DFT results

Within LAK ΔSCF on r²SCAN geometries, an In atom (with a share of the trapped electrons; neighbours O at 2.17, 2.17, 2.18 and 2.35 Å; nearest metal Zn at 2.91 Å; 5.68 Å from the defect) at interstitial H (charge -1; as a hydroxyl; nearest metals Ga at 2.3 Å, Zn at 2.4 Å, Zn at 2.7 Å, Zn at 2.8 Å and In at 3.0 Å) in amorphous In-Ga-Zn oxide (In:Ga:Zn = 1:3:6) (remark: not checked against measurements; a learned potential made the glass; metals trap two of the electrons, and in HSE06 such forms are almost never as stable as charge +1; without the cell's charged background, about 0.2 eV higher per unit of positive charge) is found to have an In 3d core-level binding energy shift relative to the In average in the defect-free film of -0.61 eV. Within HSE06, O-vacancy defect near the interface between Al2O3 and GaN(0001) (2.7 Å into the amorphous Al2O3 from interface 1, the Ga face, (0001), of GaN against Al2O3, at a site bonded to 3 Al) (remark: one site in one model; the carrier is trapped on other atoms nearby; this method missed its lab check) is found to have an isotropic Ga-69 hyperfine coupling constant of the atom with the largest spin density, charge state +1 of 1182.6 MHz. The reaction Zn(C2H5)2* → Zn vacancy + Zn(C2H5)2(g) at a top Zn atom (originally bonded to 5 F) on ZnF2(110) (1.65 nm² cell) was studied in RPBE//r²SCAN+rVV10 (remark: not checked against measurements; a state may be metastable), where its energy required for desorption of the etch product equals -0.64 eV. Within HSE06, N-vacancy defect near the interface between Si3N4 and Si(001) (2.4 Å into the amorphous Si3N4 from interface 1, at a site bonded to 3 Si) (remark: one site in one model; shallow levels aren't counted; includes a wider rearrangement of the stack) is found to have an equilibrium charge state at EF = E_VBM of Si of 1 e and an equilibrium defect charge for the Fermi level at EC of Si of -1 e. the gas-phase dissociative electron attachment e⁻ + GeMe3(OSiMe3) → GeMe2(OSiMe3) + CH3⁻ was studied in ωB97M-V//ωB97X-D3(BJ) (remark: not checked against measurements), where its thermochemical onset at 0 K equals 3.39 eV. Within r²SCAN ΔSCF on r²SCAN+rVV10 geometries, an O atom (bonded to N) of gaseous tricarbonyl(nitrosyl)cobalt (Co(CO)3(NO)) (isolated molecule) is found to have a binding energy Eb of the oxygen 1s level with respect to the vacuum level on a scale anchored to one measured peak of 540.25 eV, an O 1s BE shift from O with 2 bonded H neighbors in H2O vapor of 0.35 eV, an initial-state contribution to the O 1s core-level shift relative to O bonded to 2 H in gas-phase H2O of 3.46 eV and a screening contribution to the O 1s binding energy shift with respect to O bound to 2 H atoms in gaseous H2O of -3.11 eV. Si–O bond cleavage in Si(OSiH3)(OH)2-OSiH3 (a cluster model of SiO2) by NH3 in aqueous solution (3 further explicit waters, etchant at 1 mol/L, associative path) was studied in LC-ωPBE-D3(BJ)/SMD//B3LYP-D4 (remark: this method missed its lab check; the change with temperature is unreliable), where its log₁₀(k_TST/s⁻¹) per bond (80 °C, [etchant] = 1 M) equals -6.6. the reaction Ru(Me-amd)2* → Ru(CH3NC(CH3)NCH2)(Me-amd)* + H* on Ru(10-11) (Me-amd: N,N'-dimethylacetamidinate) was studied in harmonic transition-state theory on r²SCAN+rVV10//rev-vdW-DF2 (remark: the same calculation in rev-vdW-DF2 missed its lab check on barriers), where its log10(kf/s⁻¹) at 200 °C equals 7.2, its log10(kf/s⁻¹) at 300 °C equals 8.2, its log10(kf/s⁻¹) at 400 °C equals 9.0 and its 300 °C reverse rate constant per site at unit coverages, log10(k/s⁻¹) equals 3.1. F GB diffusion in bcc Mo (along the Σ3(111)[1-10] STGB) was studied in r²SCAN (remark: this method missed its lab check), where its segregation energy from the energetically most favorable site in bulk molybdenum (negative if exothermic) equals -2.43 eV. Within LDA, an AbbA CaB-stacked parallel HfSe2-on-GaSe heterobilayer (sites lettered from the bottom, anions in capitals, strained to a common lattice) (remark: not checked against measurements) is found to have a VB edge position relative to E_vac on the upper side of -5.612 eV and a CB edge position vs. top vacuum level of -5.280 eV. the As–Os pair (neutral atoms, isolated) (lowest electronic state found, relative to the separate atoms) was studied in scalar-relativistic r²SCAN (remark: not checked against measurements), where its pair interaction energy at an interatomic distance of 0.8 Å equals 504.7 eV and its pair interaction energy at an interatomic distance of 0.9 Å equals 308.5 eV. adsorbed cyclo[CH(SiCl3)CHCHCHCH] on the Ru/Si-terminated CsCl-type RuSi(110) surface was studied in r²SCAN+rVV10//rev-vdW-DF2 (remark: the same calculation in rev-vdW-DF2 missed its lab check on binding energies), where its harmonic Gibbs free energy of adsorption at 10 Pa and 200 °C equals -0.04 eV, its harmonic Gibbs free energy of adsorption at 10 Pa and 300 °C equals 0.26 eV and its harmonic Gibbs free energy of adsorption at 10 Pa and 400 °C equals 0.56 eV. Within r²SCAN, interstitial oxygen at the (210)[001] Σ5 symmetric tilt grain boundary of fluorite NiSi2 (one solute atom per 1.30 nm²) (remark: not checked against measurements) is found to have an energy of the solute at its most stable segregation site minus that at an interstitial site in bulk NiSi2 of -2.06 eV. Within PBE0-D3(BJ)//ωB97X-D3(BJ), the bimolecular gas-phase exchange SiF4 + AlH3 → SiHF3 + AlH2F (remark: not checked against measurements) is found to have an activation enthalpy ΔH‡ at 298 K for the singlet pathway from isolated reactants of -12.3 kJ/mol. Within CCSD(T)//ωB97X-D3(BJ), the gas-phase dissociative ionization e⁻ + BCl3(NHMe2) → BCl2(NHMe2) + Cl⁺ + 2 e⁻ (remark: not checked against measurements) is found to have a thermochemical onset at 0 K of 17.87 eV. Within r²SCAN-D4//ωB97X-D3(BJ), the gas-phase dissociative electron attachment e⁻ + CoH(CO)2 → CoH(CO)⁻ + CO (remark: not checked against measurements; the double hybrid and the other functionals disagree) is found to have a thermochemical onset at 0 K of -0.09 eV. Intact adsorbed O2 on pristine Co(0001) (coverage 1.19 per nm²) was studied in r²SCAN on r²SCAN+rVV10 geometries (remark: at best metastable, as a reacted form is lower), where its adsorbate-modified work function equals 5.38 eV. Within ωB97M-V/SMD//B3LYP-D4, the intermediate in the aqueous oxidation of the Si-H bond of Si(SiH3)(PH2)(OH)-H (a cluster model of silicon with phosphorus) by peracetic acid (3 further explicit waters, etchant at 1 mol/L, multistep oxidation; at this point: adduct) is found to have a Si-H WBO (bond to leaving group) of 0.84, an IAO-derived charge of the silicon center of 0.93 e and an intrinsic atomic orbital (IAO) charge of the departing hydrogen of -0.19 e. the gas-phase dissociation Co(CO)2(NO)(NCMe)⁺ → Co(CO)2(NO) + MeCN⁺ (NCMe: acetonitrile) was studied in ωB97M-V//ωB97X-D3(BJ) (remark: not checked against measurements; spin-contaminated), where its fragmentation energy at 0 K equals 6.34 eV. A hydroxyl's O at interstitial H (charge -1; with two electrons trapped on metals) in a-InGaZnO4 cooled at a rate of 3 × 10¹² K/s was studied in HSE06 ΔSCF on r²SCAN geometries (remark: a learned potential made the glass; some sites may ionize in a larger cell; some sites aren't minima in HSE06; most sites include a lasting rearrangement of the glass; most sites are probably less stable than at charge +1), where its 1σ scatter in ΔEB(O 1s) over 28 sites equals 0.58 eV. An inhibitor layer of 3-hexyne (bound by hexyne → C6H9* + ½ H2) on bare TiN(100) slab (1.78 nm² cell, 0.6 molecules per nm²) was studied in r²SCAN+rVV10 (remark: its electronic state is in doubt), where its mean C-Ti bond length to the surface equals 2.37 angstrom, its mean Bader (QTAIM) charge of a molecule's largest adsorbed fragment equals -0.63 e and its change in the cell's dipole moment from the uninhibited surface (positive if its positive end points outward) equals -0.15 e Å. Within rev-vdW-DF2, Ta((CH3)3CN)(N(CH3)2)3(NH2) adsorbed on N-terminated ε-TaN(10-11) is found to have a d(Ta_ads–N_surf), shortest of 2.27 angstrom, a nearest-neighbour distance from adsorbate Ta to surface Ta of 3.14 angstrom, a d(N_ads–Ta_surf), shortest of 2.24 angstrom, a d(H_ads–Ta_surf), shortest of 2.26 angstrom, a C–C bond length in the adsorbate of 1.54 angstrom and a maximum Ta–N bond distance in the adsorbate of 2.55 angstrom. The twin lamella three spacings thick on (111) in CdSe in F-43m (both faces together) was studied in LDA on r²SCAN geometries, where its electron potential energy discontinuity at the fault, positive if higher on the cation-face side equals 0.040 eV. Within PBEsol + defect scattering theory, Cl incorporated on the Sc sublattice in cubic ScAl2 in Fd-3m (remark: not checked against measurements) is found to have a dρ_0/dc (c → 0) of 29.6 μΩ cm per at.%.